Crystal & Theory & Remark & Standard deviation over sites of the reaction energy per H of filling the vacancy from H2 gas (charge +2 when empty and +1 when filled, Fermi level at the conduction band minimum) [eV] \\
\hline
O vacancy holding one H in amorphous In-W oxide (In:W = 5:1) & DD-PBE0 & a learned potential made the glass; not checked against measurements; only 6 of 12 sites gave a value & 0.31 \\